Calculated properties

Y2SeSTe (Imm2) / LDA (remark: doubtful: it includes the strain energy of another functional's geometry) / energy of mixing from Y2Se2Te and Y2S2Te in the Immm structure 11.17 meV/atom